Calculated properties

HSE06 run on a regular As-As bond with added 2 F near the interface of Al2O3 on As-terminated In0.5Ga0.5As(001), 1.2 Å into the In0.5Ga0.5As from interface 2, the lower As-terminated (001) face of In0.5Ga0.5As against Al2O3 (remark: one site in one model; a lower state of another sort isn't counted; includes a wider rearrangement of the stack; not checked against measurements) finished: binding energy (positive if bound) relative to 2 separate atoms of interstitial F 8.6 Å into the In0.5Ga0.5As (Fermi level at the VBM of In0.5Ga0.5As) = 3.28 eV